Simulation summary

alpha-Al<sub>2</sub>O<sub>3</sub> (space group R-3c), gallium–nitrogen complex (Ga<sub>Al</sub>–N<sub>O</sub>), charge +2, C1 symmetry
functional: PBEsol at r2SCAN's lattice
bond length r(N–O) in the defect centre: 1.471 angstrom